Within HSE06 (relaxed in HSE06), an O vacancy in amorphous In-Sn-Zn oxide (In:Sn:Zn = 3:1:2) (Fermi level at the conduction band minimum, against ½O2) (remark: a learned potential made the glass; not checked against measurements; some of its traps are shallow in r2SCAN, and may ionise in a larger cell; at some sites another trap is over 1 eV lower) is found to have a standard deviation of the defect formation energy across sites (q = 0) of 0.38 eV.